First-principles data

Formula	System	Theory	Mode kinetic energy fraction on the defect H
ferroelectric orthorhombic HfO2	pair made of H at an interstitial site and Ta replacing Hf, charge 0, C1 symmetry, local vibrational mode: the highest of 3, mainly a stretch of Ta-H	r2SCAN	0.99